compound & system & method & remark & log10 of the net rate per site in s⁻¹, ignoring competing reactions (150 °C) & log10 of the net rate per site in s⁻¹, ignoring competing reactions (250 °C) & log10 of the net rate per site in s⁻¹, ignoring competing reactions (350 °C) \\
\hline
amorphous HfO$_2$ surface bearing 6.7 OH groups per nm² & reaction Hf(NEtMe)4 → HfC12H32N4(H)* (in which the surface's O-H bond parts, with what it took from the surface in brackets; Hf(NEtMe)4 = tetrakis(ethylmethylamido)hafnium) at a full inhibitor layer of ethanol (bound by EtOH + OH* → C2H5O* + H2O; 5.9 per nm²), less one molecule per cell,, lateral cell area 1.19 nm², under 10 Pa of gas & transition-state theory on rev-vdW-DF2//r²SCAN+rVV10 & not checked against measurements; a product has no bond to the surface, and might desorb; an unconfirmed saddle; crowded by its periodic images; one patch of a glass that a learned potential made; the product can fall back, so it assumes a further step that takes 1 s; with estimated vibrations & -16.6 & -17.0 & -17.2 \\